Computed values

bare (110) face of RuAl, Al atom (bonded to O and 2 C, and to 2 Ru of the surface) of intact adsorbed AlMe2(OiPr), at a coverage of 1.00/nm²
functional: PBEsol ΔSCF on r2SCAN+rVV10 geometries
remark: its lab check passed, but had no case like this; its calibration, in a metal, may not carry over; at best metastable, as a reacted form is lower
aluminum 2p3/2 electron binding energy below the Fermi level after calibration against a single experimental peak: 72.67 eV

bare (110) face of NiAl, surface Al atom (bonded to 6 Ni and 4 Al, and to I of the adsorbate; 0.1 Å above the adsorbate-free surface's top heavy atom; one of 2 alike) beside intact adsorbed TiI4, at a coverage of 1.08/nm²
functional: r2SCAN ΔSCF on r2SCAN+rVV10 geometries
remark: its lab check passed, but had no case like this; its calibration, in a metal, may not carry over; at best metastable, as a reacted form is lower
aluminum 2p3/2 electron binding energy below the Fermi level after calibration against a single experimental peak: 72.70 eV

clean (0001) face of Al$_{2}$O$_{3}$ in the alpha phase, surface Al atom (bonded to 3 O, and to F of the adsorbate; 0.7 Å above the adsorbate-free surface's top heavy atom) beside reacted CF2 (split into CF (on Al and O) and F (on Al)), at a coverage of 0.73/nm²
functional: PBEsol ΔSCF on r2SCAN+rVV10 geometries
remark: its lab check passed, but had no case like this; its calibration, in a metal, may not carry over; other products may be lower
Al 2p3/2 binding energy (referenced to the vacuum level of the adsorbate-free surface, calibrated to one measured line): 78.90 eV

bare (10$\bar{1}$0) face of AlN, surface Al atom (bonded to 3 N, and to N of the adsorbate; level with the adsorbate-free surface's top heavy atom) beside intact adsorbed NH3, at a coverage of 1.08/nm²
functional: HSE06 ΔSCF on r2SCAN+rVV10 geometries
remark: its lab check passed, but had no case like this; its calibration, in a metal, may not carry over
Al 2p3/2 binding energy (referenced to the vacuum level of the adsorbate-free surface, calibrated to one measured line): 77.84 eV

SiO$_{2}$(101) (α-cristobalite, single SiOH: 4.9 nm⁻²), Al atom (in AlCl2; bonded to 2 Cl, and to 2 O of the surface) of the adsorbed product of the step O-H* + AlCl3 → O-AlCl2* + HCl, at a coverage of 0.61/nm²
functional: r2SCAN ΔSCF on r2SCAN+rVV10 geometries
remark: its lab check passed, but had no case like this; its calibration, in a metal, may not carry over; the product may have lower forms
Al 2p3/2 binding energy (referenced to the vacuum level of the adsorbate-free surface, calibrated to one measured line): 81.02 eV